First-principles data

## trigonal BaCrV$_2$O$_8$ (P$\bar{3}$m1)
r2SCAN+U results
field gradient Vzz (Ba): -13.5 ×10²¹ V/m²
field gradient's asymmetry (Ba): 0.00
quadrupole coupling size (Ba): 77.1 MHz
highest NQR line (Ba): 38.6 MHz
field gradient Vzz (Cr): 8.52 ×10²¹ V/m²
field gradient's asymmetry (Cr): 0.11

## SrLa5Au6 (Cmmm)
DFT (r2SCAN) results
colour CIELAB (L*): 84
colour CIELAB (a*): -7
colour CIELAB (b*): 21
colour CIELAB (C*): 22

## trigonal FeTiSbO$_6$ (P$\bar{3}$1c)
r2SCAN+U results
distance to the next valence band of its spin: 0.03 eV

## cubic Ra$_2$YbTaO$_6$ (Fm$\bar{3}$m)
DFT (r2SCAN) results
electron effective mass: 13.00 electron masses

## hexagonal KAg$_2$ (P6$_3$/mmc)
DFT (r2SCAN) results
mean Bader charge (K): 0.71 e
mean Bader charge (Ag): -0.36 e

## triclinic C$_{28}$H$_{18}$Eu$_2$N$_4$O$_{16}$S$_2$ (P$\bar{1}$)
r2SCAN+rVV10 results
spin polarisation of current: 78 %

## tetragonal Rb$_2$CuCl$_7$ (I4/mmm)
r2SCAN+rVV10 results
distance to the next valence band: 0.00 eV

## orthorhombic Mg$_{14}$TiCu (Amm2)
DFT (r2SCAN) results
mean Bader basin volume (Mg): 15.7 Å³
mean Bader basin volume (Ti): 57.0 Å³
mean Bader basin volume (Cu): 49.1 Å³